{"formula": "cubic gallium monophosphide (GaP)", "sg": "F4̄3m", "case": "silicon on a phosphorus site at an antiphase domain boundary lying on (110), after shear displacement parallel to the boundary plane, starting from the ideal structure, defect charge q = -1", "xc": "PBEsol on rescaled r2SCAN geometries (VASP)", "remark": "not checked against measurements; the reference site may not be converged", "ΔE_seg (site adjacent to the fault plane, nearest position, negative = segregation favored) [eV]": -0.464}
{"formula": "cubic wolfram (W)", "sg": "Im3̄m", "case": "Sb_W at the (112) CTB", "xc": "r²SCAN", "remark": "not checked against measurements", "ΔE_seg (site adjacent to the fault plane, nearest position, negative = segregation favored) [eV]": -0.323, "minimum segregation energy among sites near the fault, negative if attractive [eV]": -0.485}